DFT results

Formula & Symmetry & Functional & Remark & Polycrystalline transverse sound velocity [km/s] & Elastic Debye temperature θ$_{D}$ [K] \\
\hline
Y$_{6}$Ge$_{3}$SeS$_{2}$ & #12 & PET-OMAD-S (machine-learned potential) & - & 2.848 & 330.9 \\
GaAl5N6 & P31m & DFT (PBEsol) & - & 5.570 & 838.1 \\
BaSe2Te & Cc & r2SCAN meta-GGA & doubtful: it relaxed to a cell whose proportions differ from the given one's by over 8% & 1.349 & 133.3 \\
Sr$_{5}$Te$_{2}$S$_{2}$Se & #12 & SevenNet-0 (machine-learned potential) & - & 2.160 & 224.2 \\
Fr2CuAgTiS4 & C222 & DFT (PBEsol) & - & 1.895 & 211.3 \\
Li$_{2}$NaN$_{9}$ & #12 & SevenNet-l3i5 (machine-learned potential) & - & 2.332 & 336.3 \\
Y3Sc2InN6 & C2/m & HSE06 hybrid DFT & - & 4.607 & 642.7 \\
BiGa$_{4}$Sb$_{3}$ & #215 & PET-OMAD-S (machine-learned potential) & - & 1.973 & 212.4 \\
Cs$_{6}$H$_{4}$IBr & #12 & DFT (PBEsol) & - & 1.262 & 124.8 \\
MnAg3S4 & I-42m & DFT (PBEsol) & - & 1.458 & 179.9 \\
InAgGeTeS$_{3}$ & #1 & DFT (PBEsol) & - & 1.736 & 194.8 \\
SnAl$_{3}$Pd$_{2}$ & #224 & HSE06 hybrid DFT & - & 2.506 & 318.0 \\
Mg$_{6}$Sr$_{2}$BaN$_{6}$ & #162 & PET-OMat-S+D3(BJ) (machine-learned potential) & - & 4.219 & 564.9 \\
Ti2FeB6 & R-3m & DFT (PBEsol) & - & 6.392 & 1044 \\
Cd$_{2}$Zn$_{2}$MgTe$_{5}$ & #1 & PET-OMat-S (machine-learned potential) & - & 1.784 & 184.9 \\
In4GaSb3Te3 & Pmm2 & DFT (PBEsol) & - & 1.667 & 170.6 \\
Al$_{2}$GaNP$_{2}$ & #44 & vdW-DF2 & - & 4.370 & 548.9 \\
SnCdAg$_{2}$Se$_{3}$S & #6 & PET-OMAD-S (machine-learned potential) & - & 1.265 & 143.4 \\
MgSiAs$_{2}$ & #33 & DFT (PBEsol) & - & 2.723 & 317.1 \\
RuCaSrH$_{6}$ & #216 & DFT (PBEsol) & - & 3.039 & 451.3 \\
BaSr3Pt2I2 & Pm & r2SCAN meta-GGA & - & 1.495 & 153.7 \\
Ca4Mg4Sn3Ge & I4mm & HSE06 hybrid DFT & - & 3.022 & 332.3 \\
Ta2VFe3 & R-3m & DFT (PBEsol) & - & 2.803 & 398.4 \\
CdCaBaP$_{2}$ & #36 & DFT (PBEsol) & - & 2.651 & 297.0 \\
Na$_{2}$Rb$_{3}$I$_{5}$ & #71 & DFT (PBEsol) & - & 1.277 & 124.0 \\
TiSnGe2O8 & Imm2 & DFT (PBEsol) & - & 4.258 & 648.4 \\
SnAu$_{3}$Cu$_{2}$ & #12 & PET-OMAD-S (machine-learned potential) & - & 0.986 & 132.0 \\
Mo$_{3}$C$_{2}$P & #155 & PET-OMAD-S (machine-learned potential) & - & 4.499 & 658.2 \\
Sr3CaAg6In2 & Pm & PET-OMat-S (machine-learned potential) & - & 1.450 & 162.4 \\
Ga$_{4}$Se$_{5}$S & #8 & Hartree-Fock & - & 2.098 & 220.8 \\
TaMn3Ge2C2 & P3m1 & DFT (PBEsol) & - & 3.154 & 464.5 \\
Al$_{2}$ScYN$_{4}$ & #12 & DFT (PBEsol) & - & 4.879 & 736.0 \\